Computed values

1. reaction AlH(Me-amd)* → Al(Me-amd)* + H* on Al-terminated θ-CuAl2(001), Me-amd: N,N'-dimethylacetamidinate: harmonic transition-state theory on optB88-vdW//rev-vdW-DF2 (remark: the same calculation in rev-vdW-DF2 missed its lab check on barriers) log₁₀ of the forward rate constant k_f (s⁻¹) at 200 °C 5.8, log₁₀ of the forward rate constant k_f (s⁻¹) at 300 °C 7.3, log₁₀ of the forward rate constant k_f (s⁻¹) at 400 °C 8.4, base-10 logarithm of the per-site reverse rate constant in s⁻¹ at 300 °C and unit coverages 9.5
2. surface reaction IrF2* + H* ⟶ IrF* + HF* on the Ir(211) slab: harmonic transition-state theory on rev-vdW-DF2 (remark: this method missed its lab check on barriers) log10 of the forward rate constant in s⁻¹ at 200 °C, per site at unit coverages 6.5, log10 of the forward rate constant in s⁻¹ at 300 °C, per site at unit coverages 7.7, log10 of the forward rate constant in s⁻¹ at 400 °C, per site at unit coverages 8.5, base-10 logarithm of the per-site reverse rate constant in s⁻¹ at 300 °C and unit coverages 7.0
3. the reaction CH2C(O)CHCO* + O* → CHC(O)CHCO* + OH* on Ru(10-11): harmonic transition-state theory on rev-vdW-DF2 (remark: this method missed its lab check on barriers) log10 of the forward rate constant in s⁻¹ at 200 °C, per site at unit coverages -3.7, log10 of the forward rate constant in s⁻¹ at 300 °C, per site at unit coverages -0.7, log10 of the forward rate constant in s⁻¹ at 400 °C, per site at unit coverages 1.3, base-10 logarithm of the per-site reverse rate constant in s⁻¹ at 300 °C and unit coverages 4.7
4. *NH2NH → *NH2N + *H on the Hf/N-terminated HfN(100) facet: harmonic transition-state theory on r²SCAN+rVV10//rev-vdW-DF2 (remark: the same calculation in rev-vdW-DF2 missed its lab check on barriers; the program warned about an electronic state) log₁₀ of the forward rate constant k_f (s⁻¹) at 200 °C -5.2, log₁₀ of the forward rate constant k_f (s⁻¹) at 300 °C -2.2, log₁₀ of the forward rate constant k_f (s⁻¹) at 400 °C 0.0, base-10 logarithm of the per-site reverse rate constant in s⁻¹ at 300 °C and unit coverages 0.1
5. surface reaction CH3CH2OH* + Cl* ⟶ CH3CH2O* + HCl* on the Ni(111) slab: harmonic transition-state theory on optB88-vdW//rev-vdW-DF2 (remark: the same calculation in rev-vdW-DF2 missed its lab check on barriers) log10 of the forward rate constant in s⁻¹ at 200 °C, per site at unit coverages 0.5, log10 of the forward rate constant in s⁻¹ at 300 °C, per site at unit coverages 2.7, log10 of the forward rate constant in s⁻¹ at 400 °C, per site at unit coverages 4.2, base-10 logarithm of the per-site reverse rate constant in s⁻¹ at 300 °C and unit coverages 9.5
6. elementary step CH2CH2OH* + * → CH2CHOH* + H* on Mo(110): harmonic transition-state theory on rev-vdW-DF2 (remark: this method missed its lab check on barriers) log₁₀ of the forward rate constant k_f (s⁻¹) at 200 °C 11.0, log₁₀ of the forward rate constant k_f (s⁻¹) at 300 °C 11.3, log₁₀ of the forward rate constant k_f (s⁻¹) at 400 °C 11.6, base-10 logarithm of the per-site reverse rate constant in s⁻¹ at 300 °C and unit coverages 5.8
7. reaction Rh(cod)(Cp)* → Rh(cod)* + (Cp)* on Rh(111) precovered with 5.1 H per nm², 1.57 nm² cell, cod: 1,5-cyclooctadiene: harmonic transition-state theory on rev-vdW-DF2 (remark: this method missed its lab check on clean surfaces' barriers; the path may rise further; only an estimate, as no saddle converged; may be too fast, as any rise to the separated fragments isn't counted) log₁₀ of the forward rate constant k_f (s⁻¹) at 200 °C 7.0, log₁₀ of the forward rate constant k_f (s⁻¹) at 300 °C 8.0, log₁₀ of the forward rate constant k_f (s⁻¹) at 400 °C 8.6
8. elementary step C2H2_ads → 2 CH_ads at the Si-terminated tetragonal MoSi2(112) surface: harmonic transition-state theory on rev-vdW-DF2 (remark: this method missed its lab check on barriers; the surface itself rearranges) log₁₀ of the forward rate constant k_f (s⁻¹) at 200 °C 2.2, log₁₀ of the forward rate constant k_f (s⁻¹) at 300 °C 4.1, log₁₀ of the forward rate constant k_f (s⁻¹) at 400 °C 5.5, base-10 logarithm of the per-site reverse rate constant in s⁻¹ at 300 °C and unit coverages -1.4, log10 of the reaction probability per incident gas molecule at 300 °C 0.0